According to HSE06 on r2SCAN geometries, an O atom (neighbours Ga at 1.88 Å (which has 4 O), Ga at 1.95 Å (5 O), In at 2.18 Å (6 O), Zn at 2.22 Å (5 O); 3.56 Å from the defect) at interstitial H (charge -1; as H on metal; nearest metals Ga at 1.6 Å, Zn at 1.8 Å, Ga at 2.9 Å, Ga at 3.2 Å and In at 3.4 Å) in amorphous In-Ga-Zn oxide (In:Ga:Zn = 3:2:1) (remark: such values missed their lab check; a learned potential made the glass; usually not the lowest form at this charge) has a nuclear quadrupole coupling constant C_Q of ¹⁷O of 3.75 MHz and an asymmetry ηQ of the quadrupole coupling tensor of 0.68.